Calculated properties

## HT-clinoenstatite MgSiO3
DFT (LDA) results
d_min(Mg–any atom): 1.982 Å